Task: estimate the DFT (PBE) result for Ti$_{4}$Hf$_{4}$Si$_{5}$ in Cmmm, orthorhombic.
Answer: lattice parameter along the a axis 8.094 Å, b lattice parameter 8.774 Å, c lattice constant 6.752 Å, mass density 7.244 g/cm³, ⟨d$_{NN}$⟩ 2.640 Å and shortest Hf–X distance (X in the first shell) 2.685 Å

Q: What does DFT (PBE) give for Co$_{6}$MoAl in P-6m2, hexagonal (-0.8% biaxial strain in the (11-20) plane)?
A: The lattice parameter along the a axis is 5.059 Å, the c lattice constant is 4.066 Å, the mass density is 8.710 g/cm³, the ⟨d$_{NN}$⟩ is 2.483 Å, the shortest Mo–X distance (X in the first shell) is 2.529 Å and the largest Mo–ligand distance in the first coordination shell is 2.560 Å.

Task: estimate the DFT (PBEsol) result for ordered CdS$_{0.5}$Se$_{0.5}$ in P3m1, trigonal (+0.5% uniaxial strain along [11-20]).
Answer: lattice parameter along the a axis 4.203 Å, c lattice constant 13.71 Å, mass density 5.301 g/cm³, ⟨d$_{NN}$⟩ 2.558 Å, shortest S–X distance (X in the first shell) 2.521 Å and largest S–ligand distance in the first coordination shell 2.547 Å

Task: estimate the DFT (PBE) result for Ni$_{7}$La$_{2}$As$_{4}$ in Pmn2$_{1}$, orthorhombic.
Answer: lattice parameter along the a axis 3.958 Å, b lattice parameter 9.483 Å and c lattice constant 10.80 Å

Q: What does r²SCAN+D3(BJ) give for ordered Bi$_{2}$Se$_{0.75}$S$_{0.25}$ in P3m1, trigonal?
A: The lattice parameter along the a axis is 4.194 Å, the c lattice constant is 23.99 Å, the mass density is 8.818 g/cm³ and the ⟨d$_{NN}$⟩ is 2.985 Å.

Task: estimate the DFT (PBEsol) result for a nanosheet of germanium selenide (GeSe) (+1.5% uniaxial strain along a shortest lattice vector).
Answer: lattice parameter along the a axis 4.003 Å, b lattice parameter 4.025 Å, ⟨d$_{NN}$⟩ 2.496 Å, vertical distance between the top and bottom atoms 2.639 Å, shortest Se–X distance (X in the first shell) 2.496 Å and largest Se–ligand distance in the first coordination shell 2.684 Å

Task: estimate the DFT (PBE) result for W$_{3}$NbCN$_{3}$ in Cm, monoclinic.
Answer: lattice parameter along the a axis 5.725 Å, b lattice parameter 5.822 Å, c lattice constant 5.799 Å, mass density 13.79 g/cm³, ⟨d$_{NN}$⟩ 2.193 Å and lattice parameter β (conventional cell) 119.5 deg

Q: What does PBE+D3(BJ) give for WSSe in P3m1 (-1.5% uniaxial strain along [11-20])?
A: The lattice parameter along the a axis is 3.210 Å, the c lattice constant is 24.97 Å, the mass density is 8.867 g/cm³, the ⟨d$_{NN}$⟩ is 2.455 Å, the shortest W–X distance (X in the first shell) is 2.404 Å and the largest W–ligand distance in the first coordination shell is 2.536 Å.

Task: estimate the DFT (PBE) result for Li2TaSbO6 in R3.
Answer: lattice parameter along the a axis 5.188 Å, c lattice constant 13.81 Å, mass density 6.384 g/cm³, ⟨d$_{NN}$⟩ 1.983 Å, shortest Sb–X distance (X in the first shell) 1.983 Å and largest Sb–ligand distance in the first coordination shell 2.028 Å

Task: estimate the DFT (PBE) result for GaInSc$_{2}$N$_{4}$ in P3m1, trigonal (P3m1 order with 20% unlike pairs).
Answer: lattice parameter along the a axis 3.473 Å, c lattice constant 10.92 Å, mass density 4.811 g/cm³ and ⟨d$_{NN}$⟩ 2.066 Å

Q: What does PBE+D3(BJ) give for CdGa2SnO6 in P-3m1?
A: The lattice parameter along the a axis is 3.253 Å, the c lattice constant is 13.59 Å, the mass density is 6.222 g/cm³, the ⟨d$_{NN}$⟩ is 1.975 Å, the shortest Cd–X distance (X in the first shell) is 2.285 Å and the largest Cd–ligand distance in the first coordination shell is 2.285 Å.

Q: What does DFT (r2SCAN) give for anatase (titanium dioxide)?
A: The lattice parameter along the a axis is 3.786 Å, the c lattice constant is 9.590 Å, the mass density is 3.858 g/cm³ and the ⟨d$_{NN}$⟩ is 1.937 Å.
When it is measured, a = 3.78, c = 9.52 Å (anatase) and the density is 3.84 g/cm³ (anatase).

Task: estimate the DFT (PBEsol) result for GeTi$_{3}$O$_{8}$ in Cmmm, orthorhombic.
Answer: lattice parameter along the a axis 6.434 Å, b lattice parameter 6.443 Å, c lattice constant 5.870 Å, mass density 4.698 g/cm³ and ⟨d$_{NN}$⟩ 1.921 Å

Task: estimate the r²SCAN+D3(BJ) result for MoWS$_{3}$Se in Cm, monoclinic.
Answer: lattice parameter along the a axis 12.67 Å, b lattice parameter 3.203 Å, c lattice constant 5.546 Å, mass density 6.781 g/cm³, ⟨d$_{NN}$⟩ 2.421 Å and lattice parameter β (conventional cell) 98.21 deg

Task: estimate the DFT (r2SCAN) result for TaHfSi$_{2}$ in P4/mmm, tetragonal.
Answer: lattice parameter along the a axis 3.700 Å, c lattice constant 5.218 Å, mass density 9.661 g/cm³ and ⟨d$_{NN}$⟩ 2.609 Å

Q: What does DFT (PBE) give for Ni$_{2}$Pt in I4/mmm, tetragonal (+0.8% uniaxial strain along [110])?
A: The lattice parameter along the a axis is 2.692 Å, the c lattice constant is 10.48 Å, the mass density is 13.67 g/cm³, the ⟨d$_{NN}$⟩ is 2.522 Å, the shortest Ni–X distance (X in the first shell) is 2.466 Å and the largest Ni–ligand distance in the first coordination shell is 2.692 Å.

Task: estimate the DFT (PBEsol) result for GaInAsSb in R3m, rhombohedral.
Answer: lattice parameter along the a axis 4.316 Å, c lattice constant 21.13 Å, mass density 5.572 g/cm³ and ⟨d$_{NN}$⟩ 2.549 Å

Task: estimate the DFT (r2SCAN) result for Hf2Zr3O10 in C2/m.
Answer: lattice parameter along the a axis 11.33 Å, b lattice parameter 5.068 Å, c lattice constant 8.013 Å, mass density 8.067 g/cm³, ⟨d$_{NN}$⟩ 2.186 Å and lattice parameter β (conventional cell) 135.0 deg

Q: What does DFT (PBE) give for Na2SrSnO4 in P-6m2 (+0.8% uniaxial strain along [0001])?
A: The lattice parameter along the a axis is 4.033 Å, the c lattice constant is 9.446 Å, the mass density is 3.947 g/cm³, the ⟨d$_{NN}$⟩ is 2.193 Å, the shortest Sn–X distance (X in the first shell) is 1.958 Å and the largest Sn–ligand distance in the first coordination shell is 1.958 Å.

Q: What does r²SCAN+D3(BJ) give for Sn5ZnO6 in Pmm2 (+2% uniaxial strain along [010])?
A: The lattice parameter along the a axis is 3.732 Å, the b lattice parameter is 11.66 Å, the c lattice constant is 4.735 Å, the mass density is 6.086 g/cm³, the ⟨d$_{NN}$⟩ is 2.139 Å and the shortest Zn–X distance (X in the first shell) is 1.963 Å.

Q: What does DFT (r2SCAN) give for NbTi$_{2}$ZrHfN$_{5}$ in Imm2, orthorhombic (+1% uniaxial strain along [010])?
A: The lattice parameter along the a axis is 3.115 Å, the b lattice parameter is 4.466 Å, the c lattice constant is 15.56 Å, the mass density is 8.108 g/cm³, the ⟨d$_{NN}$⟩ is 2.177 Å and the shortest Hf–X distance (X in the first shell) is 2.169 Å.

Q: What does DFT (PBE) give for AlGa$_{5}$P$_{4}$As$_{2}$ in P3m1, trigonal?
A: The lattice parameter along the a axis is 3.948 Å, the c lattice constant is 19.64 Å, the mass density is 4.068 g/cm³, the ⟨d$_{NN}$⟩ is 2.375 Å, the shortest Al–X distance (X in the first shell) is 2.421 Å and the largest Al–ligand distance in the first coordination shell is 2.533 Å.

Q: What does DFT-LDA give for MgZnO2 in P3m1 (+3% biaxial strain in the (0001) plane)?
A: The lattice parameter along the a axis is 3.327 Å, the c lattice constant is 19.34 Å, the mass density is 4.361 g/cm³, the ⟨d$_{NN}$⟩ is 1.969 Å, the shortest O–X distance (X in the first shell) is 1.960 Å and the largest O–ligand distance in the first coordination shell is 1.999 Å.

Q: What does rev-vdW-DF2 give for TiWS$_{3}$Se in P3m1, trigonal (at 3 GPa)?
A: The lattice parameter along the a axis is 3.278 Å, the c lattice constant is 11.55 Å, the mass density is 6.285 g/cm³, the ⟨d$_{NN}$⟩ is 2.430 Å, the shortest S–X distance (X in the first shell) is 2.393 Å and the largest S–ligand distance in the first coordination shell is 2.418 Å.